An In atom (bonded to 6 O; 3.59 Å from the defect) at an O vacancy (charge +2; the missing O was bonded to 1 In, 1 Ga and 1 Zn; nearest metals Zn at 2.2 Å, Ga at 2.5 Å, In at 2.7 Å, Ga at 3.2 Å and In at 3.4 Å) in amorphous InGaZnO4 (cooled at 3 K/ps) was studied in DFT (r2SCAN) (remark: such values missed their lab check, which had only other elements; a learned potential made the glass), where its C_Q(¹¹⁵In) equals 164 MHz and its EFG tensor asymmetry equals 0.76.

Within DFT (r2SCAN), cubic Ir (iridium) (space group Fm3̄m) (stretched equally in all directions within (111), thickness unconstrained) (remark: past the first instability in r2SCAN) is found to have an ε_zz at ε_xx = ε_yy = 8% of -4.0 %, an ε_zz at ε_xx = ε_yy = 10% of -5.1 %, an ε_zz at ε_xx = ε_yy = 12% of -6.4 %, an ε_zz at ε_xx = ε_yy = 13% of -7.1 %, an ε_zz at ε_xx = ε_yy = 14% of -7.8 % and an ε_zz at ε_xx = ε_yy = 16% of -9.5 %.

Within DFT (r2SCAN), an O atom (bonded to 1 In and 3 Zn; 2.82 Å from the defect) at an O vacancy holding one H (charge -1; as H on metal; the missing O was bonded to 1 In and 3 Zn; nearest metals Ga at 1.5 Å, In at 1.8 Å, Zn at 2.5 Å, Zn at 2.6 Å and Zn at 3.3 Å) in In-Ga-Zn oxide (amorphous, 1:1:4 metal atomic ratio) (remark: such values missed their lab check; a learned potential made the glass; metals trap two of the electrons, and in HSE06 such forms are almost never as stable as charge +1) is found to have a nuclear quadrupole coupling constant C_Q of ¹⁷O of -1.98 MHz and an EFG tensor asymmetry of 0.89.

Within scalar-relativistic MP2, an isolated neutral F–Ge atom pair (lowest state found, referenced to the free atoms) (remark: not checked against measurements) is found to have a pair potential V(r) at r = 0.15 Å of 9672.1 eV, a pair potential V(r) at r = 0.2 Å of 5529.1 eV, a pair potential V(r) at r = 0.25 Å of 3525.5 eV, a pair potential V(r) at r = 0.3 Å of 2349.8 eV, a pair potential V(r) at r = 0.35 Å of 1584.6 eV and a pair potential V(r) at r = 0.4 Å of 1098.8 eV.